DFT results

- reaction Rh(acac)(cod)* → Rh(acac)* + cod* on Rh(111) precovered with 7.6 O per nm², 1.57 nm² cell, acac: acetylacetonate, cod: 1,5-cyclooctadiene: rev-vdW-DF2 (remark: this method missed its lab check on clean surfaces' barriers; the layer has a lower arrangement that the search missed; the layer rearranges into a higher form than its reference, and a lower one may exist; the search may have missed a lower arrangement of the layer; only an estimate, as no saddle converged) transition-state level on the energy profile, with the gas-phase reactant as zero -0.33 eV
- monoclinic ZrO2(-111) hydroxylated with 2.3 terminal and 2.3 bridging OH plus 2.3 H2O per nm², etch step *Zr + *OH + HF(g) + NH3(g) → *Zr-F + H2O(g) + NH3(g) (HF turning OH into H2O, with NH3 as the proton's relay), 1.33 nm² slab model: HSE06-D3(BJ)//r2SCAN+rVV10 (remark: not checked against measurements; a better way to the gas may need less; the product is barely a minimum) desorption energy E_des of both gas-phase products 1.78 eV